First-principles data

* Sc2CuZnSi4 [P-4m2]: PBEsol N(E) within ~0.2 eV of E_F 0.442 states/eV per atom
* Cd2SnSe2Te [P3m1, No. 156]: PBE N(E) within ~0.2 eV of E_F 0.132 states/eV per atom
* PdAu3 [C2/m, No. 12], +1.6% biaxial strain parallel to (100): PBE N(E) within ~0.2 eV of E_F 0.344 states/eV per atom, ⟨σ_∥⟩ (tension positive) 2.362 GPa
* CrPbO4 [Cmmm], +1% biaxial strain in the (001) plane: PBE N(E) within ~0.2 eV of E_F 0.375 states/eV per atom, spin polarization near the Fermi level 95.84 %, maximum spin magnetic moment on a single atom 1.833 μ_B
* SbCoS3 [P4mm], at 7.5 GPa: PBEsol N(E) within ~0.2 eV of E_F 0.705 states/eV per atom
* WReS3Se [P3m1]: PBE+D3(BJ) N(E) within ~0.2 eV of E_F 0.413 states/eV per atom
* TiNi3Si3Ge [Pm, No. 6], keeping the TiPt3Si3Ge lattice: PBE N(E) within ~0.2 eV of E_F 0.706 states/eV per atom
* FeNi [P4/mmm, No. 123], keeping the FePd lattice: PBEsol N(E) within ~0.2 eV of E_F 0.848 states/eV per atom, spin polarization near the Fermi level -55.83 %, maximum spin magnetic moment on a single atom 2.843 μ_B [measured: unstrained Fe0.5Ni0.5 (alloy, Fm-3m): ordered moment 2.54 μB (single crystal, for Fe, 300 K, disordered, neutron scattering)]
* Th2Pd [I4/mcm, No. 140], keeping the Th2Cu lattice: r2SCAN (remark: doubtful) N(E) within ~0.2 eV of E_F 1.032 states/eV per atom
* PbVS3 [Pm-3m, No. 221]: PBE N(E) within ~0.2 eV of E_F 0.683 states/eV per atom
* Hf2Nb3 [Fmmm, No. 69], +1.5% biaxial strain in (100), no Poisson relaxation: MS2 N(E) within ~0.2 eV of E_F 1.593 states/eV per atom
* simple cubic Bi: PBEsol N(E) within ~0.2 eV of E_F 0.550 states/eV per atom, mean magnitude of the group velocity on the Fermi surface 16.98 10⁵ m/s, polycrystalline shear modulus in the Voigt-Reuss-Hill approximation 17.56 GPa, modulus of elasticity (Hill average) 47.45 GPa, second-order elastic constant C11 136.5 GPa, second-order elastic constant C12 11.20 GPa [measured: Bi (R-3m): shear modulus 12 GPa, Young's modulus 31.4 GPa (293 K)]
* VWN2 [P4/mmm]: r2SCAN+rVV10 N(E) within ~0.2 eV of E_F 0.607 states/eV per atom, mean magnitude of the group velocity on the Fermi surface 3.778 10⁵ m/s, spin polarization near the Fermi level 11.59 %, maximum spin magnetic moment on a single atom 1.851 μ_B
* Mn2AsP2 [P6_3/mmc, No. 194], +2.25% biaxial strain parallel to (11-20): r2SCAN+rVV10 N(E) within ~0.2 eV of E_F 0.702 states/eV per atom
* Pt3NiAl4 [R3, No. 146]: LAK (remark: doubtful) N(E) within ~0.2 eV of E_F 0.169 states/eV per atom
* Ti4CN3 [R-3m, No. 166]: LDA N(E) within ~0.2 eV of E_F 0.358 states/eV per atom
* AuGaSSe [P-6m2, No. 187], keeping the InGaSSe lattice: r2SCAN+D4 N(E) within ~0.2 eV of E_F 0.347 states/eV per atom
* CdCu [Amm2, No. 38]: WC N(E) within ~0.2 eV of E_F 0.321 states/eV per atom, mean magnitude of the group velocity on the Fermi surface 12.22 10⁵ m/s
* hexagonal NiTe, +0.5% biaxial strain parallel to (0001): r2SCAN N(E) within ~0.2 eV of E_F 0.604 states/eV per atom, mean magnitude of the group velocity on the Fermi surface 4.855 10⁵ m/s, E(ε) − E(0) 0.541 meV atom⁻¹, ⟨σ_∥⟩ (tension positive) 0.956 GPa
* NbMoO5 [Amm2, No. 38], uniaxial [001] strain of -1.5%: PBEsol N(E) within ~0.2 eV of E_F 0.299 states/eV per atom, spin polarization near the Fermi level 29.88 %, maximum spin magnetic moment on a single atom 0.456 μ_B, E(ε) − E(0) 1.937 meV atom⁻¹, uniaxial stress σ (positive in tension) -2.479 GPa
* NiAs-type PdSb: LDA (VWN) N(E) within ~0.2 eV of E_F 0.475 states/eV per atom, mean magnitude of the group velocity on the Fermi surface 7.593 10⁵ m/s
* HfCoNi2Si4 [Pm], -2% uniaxial strain along [100]: LAK N(E) within ~0.2 eV of E_F 0.472 states/eV per atom
* L12 FePt3: PBEsol (remark: not the ground state) N(E) within ~0.2 eV of E_F 1.115 states/eV per atom, mean magnitude of the group velocity on the Fermi surface 2.984 10⁵ m/s, spin polarization near the Fermi level -39.37 %, maximum spin magnetic moment on a single atom 3.115 μ_B [measured: ordered moment 3.3 μB (for Fe)]
* RhIrO4 [Cmmm, No. 65], +2% biaxial strain parallel to (100): PBEsol N(E) within ~0.2 eV of E_F 0.553 states/eV per atom